Task: estimate the RPBE//rev-vdW-DF2 result for the reaction CHNH2* → NH2* + CH* on Ru(10-15) (remark: not checked against measurements).
Answer: reaction energy with each species adsorbed separately -1.11 eV

Q: What does optB88-vdW//r²SCAN+rVV10 give for the reaction APTES → SiC9H23NO3(H)* (in which the surface's O-H bond parts, with what it took from the surface in brackets; APTES = (3-aminopropyl)triethoxysilane) on non-crystalline SiO2 with 4.1 surface OH groups per square nanometer (supercell area of 1.45 nm²) (remark: not checked against measurements; one patch of a glass that a learned potential made; the slab has a lower form)?
A: The reaction energy with the products still adsorbed, referenced to the separated reactants is -2.27 eV.